Simulation summary

Crystal & Symmetry & System & Functional & Remark & Isotropic ²⁹Si hyperfine coupling a [MHz] & Axial ²⁹Si hyperfine coupling b (A∥ = a + 2b) [MHz] \\
\hline
diamond cubic Si & Fd-3m & Ni on Si's site, charge -1, spin 1/2, about Cs symmetry, nucleus: Si with 4 Si at 2.36 Å, 5.98 Å from the atom with the most spin, mean of 2 alike & r²SCAN on HSE06 geometries & not the lowest state that a search found; the ground state is unsure; the isotropic part lacks core polarization & -24.7 & -3.52 \\